Task: estimate the r2SCAN+D3(BJ)+SOC result for Zn2Cd2SSe3 in R3m.
Answer: m_e* 0.12 m₀

Q: What does PET-OMat-S (machine-learned potential) give for ZnIn2O4 (zinc indate) in Imma?
A: The isotropic average of the lattice thermal conductivity tensor at 300 K is 8.874 W/mK and the mean κ_lat of the monoisotopic crystal at T = 300 K is 8.915 W/mK.

Q: What does GW (G0W0@HSE06) give for PbPdF6 in R-3 (under biaxial strain of +2% in the (0001) plane, other dimensions fixed)?
A: The calculated bandgap energy is 5.32 eV.

Q: What does DFT (r2SCAN) give for Ti3VC2Ge2 in P3m1?
A: The formation energy is -0.83 eV/atom.

Task: estimate the hybrid DFT (HSE06) result for Sr4PBiO in I4mm.
Answer: K_0 43 GPa

Task: estimate the GFN1-xTB (tight binding) result for MgBe3SeTe3 in R3m.
Answer: K_0 82 GPa

Q: What does MACE-MPA-0 (machine-learned potential) give for In2GaAlP3Bi in Cm?
A: The formation energy is -0.18 eV/atom.

Q: What does PET-OMAD-S (machine-learned potential) give for W5AlTa4 in P4/mmm?
A: The K_0 is 229 GPa.

Task: estimate the hybrid DFT (HSE06) result for CuYTe2 in R3m (on the lattice of CuInTe2) (remark: without LO-TO splitting).
Answer: ω_max(Γ) 238 cm⁻¹

Q: What does PET-OMat-S (machine-learned potential) give for V3Co6ZnGa2 in Immm?
A: The K_0 is 198 GPa.

Q: What does MACE-MPA-0 (machine-learned potential) give for Mg5CaAs4 in P-3m1 (-3% isotropic strain within the (10-10) plane)?
A: The volume is 22.1 A^3/atom.

Task: estimate the evGW0@r2SCAN result for Ca3BaSe4 in Pm-3m.
Answer: calculated bandgap energy 3.61 eV

Q: What does DFT-PBEsol give for ZnAgYLa in F-43m (remark: without LO-TO splitting)?
A: The ω_max(Γ) is 128 cm⁻¹.

Q: What does DFT-PBEsol give for MgVO3 in Cmcm?
A: The magnetization M is 0.20 μ_B/atom.

Q: What does PET-OMAD-S (machine-learned potential) give for Mg2SrN2 in P-3m1?
A: The K_0 is 97 GPa.

Task: estimate the hybrid DFT (HSE06) result for Ba2Se3 in I4_1md.
Answer: calculated lowest direct band-gap energy E_dir 1.647 eV

Task: estimate the r2SCAN+D3(BJ) result for ZnCd4S4Se in R3m (remark: doubtful: it includes the strain energy of another functional's geometry).
Answer: formation energy -0.85 eV/atom

Q: What does DFT (r2SCAN) give for AlB4N5 in R3m (at 10 GPa)?
A: The calculated bandgap energy is 3.38 eV.

Q: What does DFT (r2SCAN) give for PbFeRuZr in F-43m (remark: without LO-TO splitting)?
A: The ω_max(Γ) is 212 cm⁻¹.

Task: estimate the DFT-PBEsol result for V2Nb2Ta in Cm.
Answer: polycrystalline P-wave velocity 4.838 km s⁻¹, polycrystalline transverse sound velocity 1.781 km s⁻¹ and Θ_D (elastic) 239.9 K

Task: estimate the r2SCAN+rVV10 result for AgNaF2 in P6_3/mmc.
Answer: m_e* 0.58 m₀

Task: estimate the MACE-MPA-0 (machine-learned potential) result for MgNaCsO2 in C2/c.
Answer: K_0 44 GPa

Task: estimate the SevenNet-l3i5+D3(BJ) (machine-learned potential) result for F (fluorine) in R-3m (remark: without LO-TO splitting).
Answer: ω_max(Γ) 975 cm⁻¹

Q: What does DFT-PBEsol give for YInSc2N4 in R-3m?
A: The m_e* is 0.38 m₀.